Calculated properties

tetragonal CaZrIr2Al (I-4m2)
functional: r²SCAN+D3(BJ)
volume per atom: 19.9 Å^3/atom

Sc2In2AlN5 (R3m), at 8 GPa
functional: PBEsol
εs: 32.3

PtF2Br2 (Cmmm)
functional: LDA
Hill shear modulus: 23.29 GPa
VRH-averaged elastic modulus E: 60.26 GPa
isotropic Poisson ratio (VRH): 0.294

tetragonal IrPt3 (I4/mmm)
functional: HSE06
remark: doubtful: it includes the strain energy of another functional's geometry
E_form: 0.07 eV atom⁻¹

tetragonal MgTiPt2 (P4/mmm)
functional: PBEsol
E_form: -0.90 eV atom⁻¹

LaMgPtGe2 (I-4m2)
functional: optB88-vdW
electronic density of states near the Fermi level (within about 0.2 eV): 0.267 states/eV per atom

In2MnZnF6 (Fm-3m), -1% biaxial strain in the (110) plane
functional: PBEsol
volume per atom: 14.3 Å^3/atom

Li2H6PtO6 (P-3), -1.5% biaxial strain in the (0001) plane
functional: HSE06+D3
min. optical phonon freq. at Γ (imag. as negative): 162.4 cm⁻¹

tetragonal MgZn4S3Te2 (I-4m2)
functional: PBEsol
harmonic average of the effective mass of holes over crystal directions: 0.604 m_0
Hill shear modulus: 21.79 GPa
VRH-averaged elastic modulus E: 58.38 GPa
elastic stiffness coefficient c11: 104.4 GPa
elastic stiffness coefficient c12: 28.49 GPa

MgCd3Zn2Se6 (P3m1), +1.6% biaxial strain in the (11-20) plane
functional: PET-OMat-S (machine-learned potential)
volume per atom: 27.8 Å^3/atom

tetragonal ZrMoN (P4/nmm)
functional: r²SCAN-L
volume per atom: 13.5 Å^3/atom

tetragonal Cu2NiPt (P4/mmm), on the lattice of Cu2NiCo
functional: r²SCAN-L
magnetic moment: 0.00 μB/atom

tetragonal Nb8Mn (I4/mmm)
functional: HSE06
computed VBM–CBM gap: 0.00 eV

orthorhombic ordered Sr0.75Ba0.25S (Cmmm)
functional: LDA
harmonic average of the effective mass of holes over crystal directions: 0.473 m_0

trigonal Rb3ClBr2 (P-3m1)
functional: LDA
E_form: -2.21 eV atom⁻¹

tetragonal MgZr2Si (P4/mmm), on the lattice of MgZr2Ga
functional: PBEsol
computed VBM–CBM gap: 0.00 eV

tetragonal YIr2GeP (I4mm)
functional: LAK
remark: doubtful: it includes the strain energy of another functional's geometry
E_form: -0.89 eV atom⁻¹

tetragonal BaMg2AuZn (I4mm)
functional: rev-vdW-DF2
volume per atom: 25.3 Å^3/atom

rhombohedral Ni2Ge2STe3 (R3m)
functional: r²SCAN+rVV10
electronic density of states near the Fermi level (within about 0.2 eV): 0.379 states/eV per atom

rhombohedral Sr2CN2O (R-3m)
functional: PBEsol
remark: without LO-TO splitting
highest-frequency Γ mode without LO–TO splitting: 2147 cm⁻¹

orthorhombic YBiO2Se (Cmcm)
functional: PBEsol
volume per atom: 17.6 Å^3/atom

Ga5P3Sb2 (R3m), on the lattice of In5P3Sb2
functional: HISS
computed VBM–CBM gap: 0.00 eV

orthorhombic Ca4Co2NiPtN4 (Fmmm)
functional: r²SCAN
mass per unit volume: 5.412 g/cm3
average nearest-neighbour interatomic distance: 2.012 Å
lattice constant a: 6.972 Å
unit-cell parameter b: 7.308 Å
unit-cell parameter c: 14.16 Å
average distance d_avg from Ni to the 2 nearest atoms: 1.730 Å

rhombohedral ScSbNi2O6 (R3), -1.5% biaxial strain in the (11-20) plane, other dimensions held
functional: vdW-DF2
remark: not the ground state
magnetic moment: 0.40 μB/atom